compound & space group & system & functional & maximum principal index of refraction at λ = 1550 nm \\
\hline
CdGeTe$_{2}$ & P3m1 & - & r2SCAN+rVV10 with the gap of HSE06, with independent particles & 3.93 \\
Mo$_{4}$Ga$_{3}$Se$_{10}$S & P321 & - & r2SCAN+rVV10 with the gap of HSE06, with independent particles & 3.46 \\
Hg3W8Se16 & P-3m1 & - & r2SCAN+rVV10 with the gap of HSE06, with independent particles & 3.55 \\
Zn$_{4}$Sb$_{2}$Te$_{3}$ & P222$_{1}$ & - & r2SCAN+rVV10 with the gap of HSE06, with independent particles & 3.16 \\
ordered LiAs$_{0.5}$P$_{0.5}$ & P2$_{1}$/c & gap: HSE06, wavelength: 1550, height: 310 & r2SCAN with the gap of HSE06, with independent particles & 3.28 \\
Re$_{2}$GaSe$_{5}$ & P$\bar{1}$ & gap: HSE06, wavelength: 1550, height: 310 & r2SCAN+rVV10 with the gap of HSE06, with independent particles & 3.51 \\